First-principles data

Task: estimate the r2SCAN result for trigonal C₇Ta₆Zr₃ in No. 162.
Answer: magnetic moment 0.00 μB per atom

Q: What does r2SCANh give for triclinic Ga₁₅IrO₄₀Sn₇Ti in No. 1?
A: The theoretical band gap is 1.90 eV.

Task: estimate the r2SCAN+rVV10 result for tetragonal As₅BiO₃₀Ta₆ in No. 81.
Answer: formation energy per atom -2.17 eV per atom

Q: What does r2SCAN give for the (100) monoclinic AcCu₈In₇O₁₆ surface in No. 12?
A: The surface energy per unit area is 0.73 J m⁻².

Q: What does r2SCAN+rVV10 give for tetragonal Al₄CoCs₂Si₂ in No. 139?
A: The formation energy per atom is -0.14 eV per atom.

Task: estimate the r2SCAN result for hexagonal Al₃Bi₂C₅CdZr₄ in No. 187.
Answer: volume per atom 16.6 A^3/atom

Task: estimate the r2SCAN+U result for a neutral vacancy on the O sublattice (V_O) in orthorhombic Al₂FeLi₃O₆ in No. 33 (O-rich regime).
Answer: defect formation enthalpy ΔH_f 4.98 eV

Task: estimate the r2SCAN+rVV10 result for orthorhombic BaCu₂Te₂ in No. 62.
Answer: mass density 6.78 g/cc, decomposition energy (negative if stable) 18 meV/atom and atomization energy per atom 3.95 eV per atom

Task: estimate the r2SCAN result for ZrWMo in Imma.
Answer: G 76 GPa and Young's modulus (Y) 204 GPa

Q: What does r2SCAN give for the (0001) trigonal C₂Ta₃ surface in No. 164?
A: The work function is 4.91 eV.

Task: estimate the r2SCAN result for rhombohedral BaO₆PbScTa in No. 160.
Answer: G 78.5 GPa and Young's modulus (Y) 199 GPa

Q: What does HSE06+D3 give for rhombohedral Be₅Cu₃PdRh in No. 160?
A: The mass density is 7.66 g/cc and the decomposition energy (negative if stable) is 51 meV/atom.

Task: estimate the r2SCAN result for triclinic BiGdO₁₈V₆ in No. 1.
Answer: mass density 4.05 g/cc, decomposition energy (negative if stable) 52 meV/atom and atomization energy per atom 5.81 eV per atom

Q: What does r2SCAN give for rhombohedral Ag₃HgPd₄ in No. 166?
A: The theoretical band gap is 0.00 eV.

Task: estimate the a learned potential, on a structure that the potential relaxed and DFT didn't result for hexagonal La₁₇Si₁₈Zn₁₈Zr in No. 189.
Answer: equilibrium volume V_0 from ML force field relaxation only (no DFT relaxation) 21.83 A^3/atom, ΔE_f with both energy and relaxation from an ML potential instead of DFT -0.648 eV per atom and energy relative to competing phases from a machine-learning potential, on a geometry optimized with the potential but not with DFT 30 meV/atom

Task: estimate the r2SCAN+rVV10 result for triclinic GdPd₁₅SbSe₃₁ in No. 1 (remark: the magnetic order is undecided).
Answer: maximum magnetic moment on an individual atom 7.00 μ_B, saturation magnetization 0.08 T and lowest energy among non-FM spin configurations, referenced to FM 0.0 meV per magnetic atom

Q: What does r2SCAN give for orthorhombic Mn₅Pd₂ in No. 71?
A: The magnetic moment is 0.00 μB per atom.

Task: estimate the r2SCAN result for CuSc15O16(SeO3)8 in P1.
Answer: volume per atom 13.3 A^3/atom

Task: estimate the G0W0 from r2SCAN, before the exciton result for LiMg2InO4 in I4/mmm.
Answer: one-shot GW bandgap before subtracting the exciton binding energy 5.17 eV

Q: What does r2SCAN give for tetragonal N₂ScTi in No. 123?
A: The magnetic moment is 0.00 μB per atom.

Task: estimate the r2SCAN result for monoclinic As₂MnNb₁₁Te₁₄ in No. 6.
Answer: theoretical band gap 0.00 eV

Task: estimate the r2SCAN+rVV10 result for hexagonal MgMoN₂ in No. 194.
Answer: mass density 6.42 g/cc, decomposition energy (negative if stable) -239 meV/atom and atomization energy per atom 5.48 eV per atom

Q: What does r2SCAN give for the (112̄0) hexagonal Pt₂SnY surface in No. 194?
A: The work function is 4.10 eV.

Task: estimate the r2SCAN result for orthorhombic N₂Re₅Ru in No. 26.
Answer: K_0 408 GPa